First-principles data

With PBE+D3(BJ), we obtain for Sb4As3I3 (space group C2/m) (+2% biaxial strain in the (001) plane) a density of states within about 0.2 eV of the Fermi level of 0.436 states/eV per atom, an energy relative to the unstrained cell of 3.828 meV/atom and a mean in-plane stress, positive in tension of 1.076 GPa. In the lab, unstrained Ti (P63/mmc) shows a band gap of 0 eV (a metal, no gap). Calculations on α-Ti (uniaxial [0001] strain of +1.5%) with DFT-LDA yield a theoretical band gap of 0.00 eV. With GGA-PBE, we obtain for CuCo2Ni (space group Pmm2) (+1.12% shear strain between [100] and [001]) (remark: doubtful) a shear stress of 0.788 GPa. With PBEsol+D3(BJ), we obtain for Ga2AlN3 (space group P63mc) a hole mass (harmonic mean over directions) of 0.597 m_e.